compound, symmetry, functional, result
CaTi2Ir2, I4/mmm, DFT (r2SCAN), average Bader volume per Ca atom 13.6 Å³; average Bader volume per Ti atom 11.0 Å³; average Bader volume per Ir atom 30.7 Å³
ordered Zr0.75Ti0.25Bi, Pmmn, r²SCAN+rVV10, average Bader volume per Zr atom 17.8 Å³; average Bader volume per Ti atom 14.4 Å³; average Bader volume per Bi atom 32.7 Å³
MgMn6Nb4O18, P3, r²SCAN+U, average Bader volume per Mg atom 4.6 Å³; average Bader volume per Mn atom 9.4 Å³; average Bader volume per Nb atom 9.4 Å³; average Bader volume per O atom 13.5 Å³
LaEuGe2O7, C2, DFT (r2SCAN), average Bader volume per La atom 19.6 Å³; average Bader volume per Eu atom 16.0 Å³; average Bader volume per Ge atom 8.0 Å³; average Bader volume per O atom 16.5 Å³
InH3Br6, R-3, r²SCAN+rVV10, average Bader volume per In atom 15.3 Å³; average Bader volume per H atom 3.7 Å³; average Bader volume per Br atom 37.2 Å³
Y2ZrCo2, P4/mbm, DFT (r2SCAN), average Bader volume per Y atom 17.0 Å³; average Bader volume per Zr atom 22.8 Å³; average Bader volume per Co atom 23.1 Å³
WO2F, C2/c, r²SCAN+U, average Bader volume per W atom 10.0 Å³; average Bader volume per O atom 15.7 Å³; average Bader volume per F atom 14.3 Å³
Y2Pd3CuGa4, P-4m2, DFT (r2SCAN), average Bader volume per Y atom 16.2 Å³; average Bader volume per Pd atom 22.3 Å³; average Bader volume per Cu atom 16.0 Å³; average Bader volume per Ga atom 16.3 Å³
C15H16O2S2, P-1, r²SCAN+rVV10, average Bader volume per C atom 9.7 Å³; average Bader volume per H atom 6.5 Å³; average Bader volume per O atom 14.3 Å³; average Bader volume per S atom 25.6 Å³
Y2GeSe, I4_1/amd, r²SCAN+rVV10, average Bader volume per Y atom 16.0 Å³; average Bader volume per Ge atom 34.7 Å³; average Bader volume per Se atom 31.8 Å³
Cs4CuP2Cl12, C2/m, r²SCAN+rVV10, average Bader volume per Cs atom 35.5 Å³; average Bader volume per Cu atom 11.3 Å³; average Bader volume per P atom 13.0 Å³; average Bader volume per Cl atom 29.5 Å³
MoMnIrSi, F-43m, DFT (r2SCAN), average Bader volume per Mo atom 14.1 Å³; average Bader volume per Mn atom 9.6 Å³; average Bader volume per Ir atom 18.6 Å³; average Bader volume per Si atom 11.3 Å³
Ca2CmSbO6, Pc, DFT (r2SCAN), average Bader volume per Ca atom 11.6 Å³; average Bader volume of Cm 17.3 Å³; average Bader volume per Sb atom 8.8 Å³; average Bader volume per O atom 14.1 Å³
C12H16N6O2, C2/c, r²SCAN+rVV10, average Bader volume per C atom 7.9 Å³; average Bader volume per H atom 5.7 Å³; average Bader volume per O atom 13.2 Å³; average Bader volume per N atom 16.5 Å³
SrCa2FeH8, P-3m1, DFT (r2SCAN), average Bader volume per Sr atom 20.2 Å³; average Bader volume per Ca atom 12.8 Å³; average Bader volume per Fe atom 11.0 Å³; average Bader volume per H atom 10.1 Å³
TiFePd2, P4/mmm, DFT (r2SCAN), average Bader volume per Ti atom 9.7 Å³; average Bader volume per Fe atom 12.5 Å³; average Bader volume per Pd atom 17.4 Å³
La2NiPd3Ge4, P-4m2, DFT (r2SCAN), average Bader volume per La atom 21.5 Å³; average Bader volume per Ni atom 15.3 Å³; average Bader volume per Pd atom 20.1 Å³; average Bader volume per Ge atom 17.9 Å³
AgAuCl4, C2/c, r²SCAN+rVV10, average Bader volume per Ag atom 20.0 Å³; average Bader volume per Au atom 19.1 Å³; average Bader volume per Cl atom 26.2 Å³
Mo5Ge3C, P6_3/mcm, DFT (r2SCAN), average Bader volume per Mo atom 14.2 Å³; average Bader volume per Ge atom 15.5 Å³; average Bader volume per C atom 8.9 Å³
Y3AlO, Cmcm, DFT (r2SCAN), average Bader volume per Y atom 19.1 Å³; average Bader volume per Al atom 37.0 Å³; average Bader volume per O atom 13.8 Å³
WMo3Te2Se6, P3m1, r²SCAN+rVV10, average Bader volume per W atom 14.6 Å³; average Bader volume per Mo atom 14.5 Å³; average Bader volume per Te atom 28.0 Å³; average Bader volume per Se atom 24.6 Å³
LaGa3SnS7, P2_1/c, DFT (r2SCAN), average Bader volume per La atom 21.9 Å³; average Bader volume per Ga atom 12.5 Å³; average Bader volume per Sn atom 25.6 Å³; average Bader volume per S atom 29.2 Å³
CsK2SbS4, I-42m, r²SCAN+rVV10, average Bader volume per Cs atom 41.3 Å³; average Bader volume per K atom 23.3 Å³; average Bader volume per Sb atom 19.3 Å³; average Bader volume per S atom 40.7 Å³
Hf3Pt12Ga, P4/mmm, DFT (r2SCAN), average Bader volume per Hf atom 11.3 Å³; average Bader volume per Pt atom 17.3 Å³; average Bader volume per Ga atom 10.8 Å³
LaAgGa, C2/m, DFT (r2SCAN), average Bader volume per La atom 23.7 Å³; average Bader volume per Ag atom 24.9 Å³; average Bader volume per Ga atom 23.2 Å³
SrPd4CuIn2, R-3m, DFT (r2SCAN), average Bader volume per Sr atom 19.9 Å³; average Bader volume per Pd atom 21.5 Å³; average Bader volume per Cu atom 12.1 Å³; average Bader volume per In atom 18.7 Å³
C13H15FN2O2, C2/c, r²SCAN+rVV10, average Bader volume per C atom 10.0 Å³; average Bader volume per H atom 4.5 Å³; average Bader volume per O atom 20.1 Å³; average Bader volume per N atom 15.4 Å³; average Bader volume per F atom 15.9 Å³
Sr3In5, Cmcm, DFT (r2SCAN), average Bader volume per Sr atom 22.4 Å³; average Bader volume per In atom 36.7 Å³
Ba2PtGe, Amm2, DFT (r2SCAN), average Bader volume per Ba atom 30.6 Å³; average Bader volume per Pt atom 35.5 Å³; average Bader volume per Ge atom 31.2 Å³
RbCuScSe3, P2_1/m, r²SCAN+rVV10, average Bader volume per Rb atom 27.3 Å³; average Bader volume per Cu atom 13.2 Å³; average Bader volume per Sc atom 10.6 Å³; average Bader volume per Se atom 33.6 Å³
Mg3Ag4Zn2, C2/m, DFT (r2SCAN), average Bader volume per Mg atom 6.3 Å³; average Bader volume per Ag atom 24.6 Å³; average Bader volume per Zn atom 17.8 Å³
SrNiPt, P6_3/mmc, DFT (r2SCAN), average Bader volume per Sr atom 18.3 Å³; average Bader volume per Ni atom 17.7 Å³; average Bader volume per Pt atom 28.8 Å³